1. C$_2$H$_4$N$_2$Se$_2$ (space group P2$_1$/c, no. 14): r²SCAN+D3(BJ) mean electron mass 1.10 electron masses
2. BiNS$_2$F$_6$ (space group Cmmm, no. 65): HSE06+D3 (remark: doubtful) mean electron mass 1.22 electron masses
3. Li$_2$PbNb$_2$O$_7$ (space group I4/mmm, no. 139): PBEsol mean electron mass 0.43 electron masses
4. calcite-type indium borate, -2% [1$\bar{1}$00] uniaxial strain: r²SCAN mean electron mass 0.45 electron masses
5. Ba$_2$SnTe$_3$ (space group C2/c, no. 15), under an applied pressure of 4.5 GPa: r²SCAN (remark: doubtful) mean electron mass 0.49 electron masses
6. PbRuO3 (space group P21/m), at 4 GPa: LDA (remark: doubtful) mean electron mass 0.99 electron masses
7. alpha-PbO2-type SnO2 (space group Pbcn), -3% biaxial strain in the (100) plane: optB88-vdW mean electron mass 0.18 electron masses [lab value: unstrained SnO2 (P42/mnm): electron mass = 0.3 m_e (density-of-states)]
8. Ag$_2$MgSiO$_4$ (space group I$\bar{4}$, no. 82), under an applied pressure of 6 GPa: WC mean electron mass 0.35 electron masses
9. AgGaGeSe$_4$ (space group I$\bar{4}$, no. 82): GAM mean electron mass 0.17 electron masses
10. PtTl$_2$F$_6$ (space group P$\bar{3}$m1, no. 164): r²SCAN mean electron mass 2.19 electron masses
11. Cu2GaVS4 (space group I-4): HSE06 mean electron mass 1.04 electron masses
12. yttrium disulfide (space group C2/m, no. 12): PBEsol mean electron mass 0.40 electron masses
13. C$_6$H$_{10}$Cl$_4$N$_4$Pd (space group P$\bar{1}$, no. 2): r²SCAN+rVV10 (remark: doubtful) mean electron mass 2.34 electron masses
14. 2H-MoTe2 (space group P63/mmc), +1.5% biaxial strain in the (11-20) plane: LDA (remark: doubtful) mean electron mass 0.47 electron masses
15. Sn$_3$As$_4$ (space group P$\bar{4}$3m, no. 215), under an applied pressure of 3 GPa: LDA mean electron mass 0.23 electron masses
16. Cd$_6$S$_2$Se$_3$Te (space group Pm, no. 6), +0.8% [001] uniaxial strain: PBEsol+D3 mean electron mass 0.06 electron masses